DFT results

α-cristobalite SiO2(101) surface with 4.9 single silanol groups per nm², band of the symmetric C-H stretch of CH2 bonded to C and Mo (one mode per cell) at the reacting site after the step O-MoCl4* + BEt3 → O-MoEtCl3* + BEt2Cl (earlier: MoCl5 binds at O-H and loses Cl as HCl), 1.6 nm² cell
functional: rev-vdW-DF2
remark: not checked against measurements; the product may have lower forms
infrared intensity per cell for polarization perpendicular to the surface: 4.1 km/mol